{"formula": "AlGa4NP4", "sg": "P1", "xc": "DFT-LDA", "remark": "doubtful: it includes the strain energy of another functional's geometry", "E_form [eV atom⁻¹]": -0.46}
{"formula": "ordered Ga0.25Al0.75P0.25Sb0.75", "sg": "R3m, No. 160", "case": "neutral point defect V_{Al} (site 2 of 3), 32-site supercell", "xc": "GGA-PBEsol", "density of states N(E) averaged over approximately EF ± 0.4 eV [states/eV per atom]": 0.299}
{"formula": "Ga2In2N3As", "sg": "R3m, No. 160", "xc": "GGA-PBEsol", "density of states N(E) averaged over approximately EF ± 0.4 eV [states/eV per atom]": 0.078}
{"formula": "CdAg2GeS4", "sg": "I-42m, No. 121", "case": "(100) slab, 8.4 Å thick film", "xc": "r²SCAN", "ionisation energy [eV]": 6.08}
{"formula": "La3TiSb5", "sg": "P63/mcm", "xc": "HISS", "density of states N(E) averaged over approximately EF ± 0.4 eV [states/eV per atom]": 0.242}
{"formula": "Ni3V", "sg": "Pmmn, No. 59", "case": "(100) slab, 8.1 Å thick film", "xc": "MS1", "remark": "doubtful: it includes the strain energy of another functional's geometry", "specific surface energy [J/m²]": 2.50}
{"formula": "Rb2PoBr6", "sg": "Fm-3m, No. 225", "case": "point defect Sb_{Po}, 1 out of 4", "xc": "GGA-PBEsol", "calculated largest Eg near the Fermi energy [eV]": 1.209, "calculated HOMO-LUMO gap [eV]": 0.069}
{"formula": "WYN3", "sg": "Pmc2_1, No. 26", "xc": "HSE", "calculated direct gap Eg,dir [eV]": 3.038}